α-cristobalite SiO2 cut along the (101) plane and hydroxylated to 4.9 Q³ Si–OH groups per nm², etch step (*NH)SiF2(CH3) + H2O(g) → *NH2 + SiF2(CH3)(OH)(g) (H2O breaking the last Si-N back bond), 1.63 nm² cell / r2SCAN+rVV10 / highest occupied orbital energy of the initial slab on the absolute vacuum scale -7.23 eV / lowest unoccupied level of the slab relative to the vacuum level before reaction -1.21 eV / change in outward dipole moment per cell from the initial surface to the transition state -0.28 e Å